First-principles data

Formula	Case	Method	Remark	Result
elementary step Ir(acac)(CO)2* → Ir(CH3C(O)CC(CH3)O)(CO)2* + H* on NH-precovered Ir(111) (5.6 NH/nm²)	1.61 nm² cell, acac: acetylacetonate	harmonic transition-state theory on optB88-vdW//rev-vdW-DF2	the same calculation in rev-vdW-DF2 missed its lab check on clean surfaces' barriers; the layer has a lower arrangement that the search missed; the barrier may be far too high, as the path may not begin at the reactant's lowest pose; the layer rearranges into a higher form than its reference, and a lower one may exist; the search may have missed a lower arrangement of the layer; may be too fast, as any rise to the separated fragments isn't counted	200 °C forward rate constant, log10(k/s⁻¹) -1.7; 300 °C forward rate constant, log10(k/s⁻¹) 0.8; 400 °C forward rate constant, log10(k/s⁻¹) 2.6; log10 of the reactive sticking coefficient at 300 °C, neglecting site blocking by the layer 0.0
CH3N(CH2)CH2* dissociation to CH3N(CH)CH2* + H* at the (111) surface of platinum	-	harmonic transition-state theory on r2SCAN+rVV10//rev-vdW-DF2	the same calculation in rev-vdW-DF2 missed its lab check on barriers	200 °C forward rate constant, log10(k/s⁻¹) 6.2; 300 °C forward rate constant, log10(k/s⁻¹) 7.6; 400 °C forward rate constant, log10(k/s⁻¹) 8.7; log10 kb (s⁻¹ per site, unit coverages) at 300 °C 4.2
Si2Cl6* → 2 SiCl3* reaction on silicon-terminated tetragonal MoSi2(112) precovered with 4.8 bromine atoms per nm²	A = 1.24 nm²	harmonic transition-state theory on r2SCAN+rVV10//rev-vdW-DF2	the same calculation in rev-vdW-DF2 missed its lab check on clean surfaces' barriers; the surface itself rearranges; the layer rearranges into a higher form than its reference, and a lower one may exist; the barrier may be too low, as DFT didn't follow the whole path; DFT didn't follow the whole path; may be too fast, as any rise to the separated fragments isn't counted	200 °C forward rate constant, log10(k/s⁻¹) -14.7; 300 °C forward rate constant, log10(k/s⁻¹) -10.0; 400 °C forward rate constant, log10(k/s⁻¹) -6.7; log10 of the reactive sticking coefficient at 300 °C, neglecting site blocking by the layer -23.6
the reaction Ru(cod)(CO)3* → Ru(cyclo[CCH2CH2CHCHCH2CH2CH])(CO)3* + H* on Ru(0001) precovered with 7.5 NH per nm²	1.59 nm² cell, cod: 1,5-cyclooctadiene	harmonic transition-state theory on RPBE//rev-vdW-DF2	it may split as it lands; the layer has a lower arrangement that the search missed; the barrier may be too high, as the path starts above the reactants' lowest state; the saddle has no imaginary mode on a rigid slab; may be too fast, as any rise to the separated fragments isn't counted; the reactant is unbound in this method, so this means little	200 °C forward rate constant, log10(k/s⁻¹) 0.3; 300 °C forward rate constant, log10(k/s⁻¹) 2.5; 400 °C forward rate constant, log10(k/s⁻¹) 4.0
the reaction MoO(Cp)* → MoO* + (Cp)* on Mo(321)	-	harmonic transition-state theory on RPBE//rev-vdW-DF2	an adsorbate's ring lies on the surface, and has nearly left its metal	200 °C forward rate constant, log10(k/s⁻¹) 9.7; 300 °C forward rate constant, log10(k/s⁻¹) 10.2; 400 °C forward rate constant, log10(k/s⁻¹) 10.6
the reaction Al(CH3)2Cl* → Al(CH3)Cl* + CH3* on Al-terminated RuAl(100) precovered with 1.9 tmm per nm²	1.07 nm² cell, tmm: trimethylenemethane	harmonic transition-state theory on optB88-vdW//rev-vdW-DF2	the same calculation in rev-vdW-DF2 missed its lab check on clean surfaces' barriers; the barrier may be too high, as the path starts above the reactants' lowest state; no saddle, and the path may rise further; may be too fast, as any rise to the separated fragments isn't counted	200 °C forward rate constant, log10(k/s⁻¹) 1.6; 300 °C forward rate constant, log10(k/s⁻¹) 3.5; 400 °C forward rate constant, log10(k/s⁻¹) 4.7; log10 of the reactive sticking coefficient at 300 °C, neglecting site blocking by the layer -0.2
the reaction O2* → 2 O* on Rh(100)	-	harmonic transition-state theory on optB88-vdW//rev-vdW-DF2	the same calculation in rev-vdW-DF2 missed its lab check on barriers; it probably has a faster way to split; the saddle is mainly another motion than the bond's breaking	200 °C forward rate constant, log10(k/s⁻¹) 12.0; 300 °C forward rate constant, log10(k/s⁻¹) 12.1; 400 °C forward rate constant, log10(k/s⁻¹) 12.1; log10 kb (s⁻¹ per site, unit coverages) at 300 °C -9.9; log10 of the reaction probability per incident gas molecule at 300 °C 0.0
elementary step Co(CH2CHCH2)(CO)3* → Co(CO)3* + CH2CHCH2* on the Co/Si termination of CoSi(100) in the presence of 14.1 preadsorbed Si atoms/nm²	A = 1.56 nm²	harmonic transition-state theory on RPBE//rev-vdW-DF2	the surface itself rearranges; the barrier may be far too high, as the path may not begin at the reactant's lowest pose; DFT didn't follow the whole path; may be too fast, as any rise to the separated fragments isn't counted; the reactant is unbound in this method, so this means little	200 °C forward rate constant, log10(k/s⁻¹) 6.6; 300 °C forward rate constant, log10(k/s⁻¹) 7.9; 400 °C forward rate constant, log10(k/s⁻¹) 8.9
H2* -> 2 H* on Al-terminated Ni2Al3(10-11)	-	harmonic transition-state theory on optB88-vdW//rev-vdW-DF2	the same calculation in rev-vdW-DF2 missed its lab check on barriers	200 °C forward rate constant, log10(k/s⁻¹) 8.0; 300 °C forward rate constant, log10(k/s⁻¹) 8.3; 400 °C forward rate constant, log10(k/s⁻¹) 8.4; log10 kb (s⁻¹ per site, unit coverages) at 300 °C 3.5; log10 of the reaction probability per incident gas molecule at 300 °C -3.0
reaction Cu(dmap)2* → Cu(CH3N(CH3)CH2C(CH3)O)(dmap)* + H* on Al-terminated θ-CuAl2(001) precovered with 2.7 C2H5 per nm²	1.83 nm² cell, dmap: 1-dimethylamino-2-propoxide	harmonic transition-state theory on rev-vdW-DF2	this method missed its lab check on clean surfaces' barriers; the surface itself rearranges; an adsorbed state may be short-lived; may be too fast, as any rise to the separated fragments isn't counted; further bonds break past the saddle	200 °C forward rate constant, log10(k/s⁻¹) -1.1; 300 °C forward rate constant, log10(k/s⁻¹) 1.5; 400 °C forward rate constant, log10(k/s⁻¹) 3.3
surface step ZrCl_ads → Zr_ads + Cl_ads on D0_23-ZrAl3(110) (Al-terminated)	-	harmonic transition-state theory on r2SCAN+rVV10//rev-vdW-DF2	the same calculation in rev-vdW-DF2 missed its lab check on barriers	200 °C forward rate constant, log10(k/s⁻¹) -1.9; 300 °C forward rate constant, log10(k/s⁻¹) 0.6; 400 °C forward rate constant, log10(k/s⁻¹) 2.3; log10 kb (s⁻¹ per site, unit coverages) at 300 °C 7.9
the reaction Ti(N(CH3)2)2Cl2* → Ti(N(CH3)2)2Cl* + Cl* on Si-terminated C54-TiSi2(111) precovered with 7.3 CH3 per nm²	1.36 nm² cell	harmonic transition-state theory on RPBE//rev-vdW-DF2	the surface itself rearranges; the layer rearranges into a lower form than its reference; an adsorbed state may be short-lived; the layer has a lower arrangement that the search missed; counts from the reactant's rearranged layer; the top may be too high, as its layer is in a higher form than the reactant's; may include a further rebuilding of the surface; may be too fast, as any rise to the separated fragments isn't counted; the reactant is unbound in this method, so this means little	200 °C forward rate constant, log10(k/s⁻¹) -16.2; 300 °C forward rate constant, log10(k/s⁻¹) -11.4; 400 °C forward rate constant, log10(k/s⁻¹) -8.1